First-principles data

According to HSE06-D3(BJ) on r²SCAN+rVV10 geometries, a two-layer stack of CdCl2 atop SnSe2 in the antiparallel registry lying halfway between AbC AcB and AbC BaC (sites lettered from the bottom, anions in capitals, strained to a common lattice) (remark: not checked against measurements; sensitive to the layer spacing, which this method didn't relax) has a total energy relative to the AbC AcB stacking of 18.14 meV per unit cell.
At the r²SCAN+rVV10 level, a SnSSe monolayer (S-Sn-Se from the bottom) on HfSe2, the upper layer displaced by 1/6 of the long diagonal of the cell relative to AbC CbA stacking (sites lettered from the bottom, anions in capitals, strained to a common lattice, AbC AcB is at 1/3) (remark: not checked against measurements) shows a total energy relative to the AbC AcB stacking of 49.82 meV per unit cell, an interlayer spacing d (between the facing atomic planes) of 3.464 angstrom and a potential step (top vacuum minus bottom vacuum) of 337.1 mV.
At the HSE06-D3(BJ) on r²SCAN+rVV10 geometries level, a bilayer of HfSSe (S-Hf-Se from the bottom) in AbC BaC stacking (sites lettered from the bottom, anions in capitals) (remark: not checked against measurements; sensitive to the layer spacing, which this method didn't relax) shows a total energy relative to the AbC AcB stacking of -2.74 meV per unit cell.
At the r²SCAN+rVV10 level, a bilayer of SnSSe (S-Sn-Se from the bottom) on SnSe2 midway between AbC AcB and AbC BaC stacking (sites lettered from the bottom, anions in capitals, strained to a common lattice) (remark: not checked against measurements) shows a total energy relative to the AbC AcB stacking of 18.00 meV per unit cell, an interlayer spacing d (between the facing atomic planes) of 3.202 angstrom and a potential step (top vacuum minus bottom vacuum) of 248.8 mV.
According to optB86b-vdW, an antiparallel bilayer of CdI2-type ZnBr2 on SnS2 midway between AbC AcB and AbC BaC stacking (sites lettered from the bottom, anions in capitals, strained to a common lattice) (remark: not checked against measurements; sensitive to the choice of valence shells) has a total energy relative to the AbC AcB stacking of 14.59 meV per unit cell and an interlayer spacing d (between the facing atomic planes) of 3.245 angstrom.
At the optB86b-vdW level, an antiparallel bilayer of MgCl2 on HfS2 midway between AbC AcB and AbC BaC stacking (sites lettered from the bottom, anions in capitals, strained to a common lattice) (remark: not checked against measurements) shows a total energy relative to the AbC AcB stacking of 14.10 meV per unit cell, an interlayer spacing d (between the facing atomic planes) of 3.177 angstrom and a potential step (top vacuum minus bottom vacuum) of 89.2 mV.
According to HSE06-D3(BJ) on r²SCAN+rVV10 geometries, monolayer ZrSSe on monolayer ZrS2, S-Zr-Se from the bottom, in the stacking halfway between AbC AcB and AbC BaC (sites lettered from the bottom, anions in capitals, strained to a common lattice) (remark: not checked against measurements; sensitive to the layer spacing, which this method didn't relax) has a total energy relative to the AbC AcB stacking of 18.71 meV per unit cell.
According to rev-vdW-DF2, monolayer ZrSSe on monolayer HfSe2, S-Zr-Se from the bottom, in AbC CbA stacking (sites lettered from the bottom, anions in capitals, strained to a common lattice) (remark: not checked against measurements; sensitive to the choice of valence shells) has a total energy relative to the AbC AcB stacking of 60.59 meV per unit cell and an interlayer spacing d (between the facing atomic planes) of 3.530 angstrom.